Computed values

r2SCAN+SOC gives Na2AlBr5 (space group Cmcm) a valence spin splitting of 0.00 meV, a valence spin splitting coefficient α of 0.00 eV Å, a conduction spin splitting of 0.00 meV and a conduction spin splitting coefficient α of 0.00 eV Å.
r2SCAN+SOC gives C6H14Cl6N2Pt (space group R-3m) a valence spin splitting of 0.00 meV, a valence spin splitting coefficient α of 0.00 eV Å, a conduction spin splitting of 0.00 meV and a conduction spin splitting coefficient α of 0.00 eV Å.
r2SCAN+SOC predicts that C2H4K2N2O5 (space group P2_1/c) has a valence spin splitting of 0.00 meV, a valence spin splitting coefficient α of 0.00 eV Å, a conduction spin splitting of 0.00 meV and a conduction spin splitting coefficient α of 0.00 eV Å.
r2SCAN+SOC gives Bi2Ag3K2Fr (space group R-3m) a valence spin splitting of 0.00 meV, a valence spin splitting coefficient α of 0.00 eV Å, a conduction spin splitting of 0.00 meV and a conduction spin splitting coefficient α of 0.00 eV Å.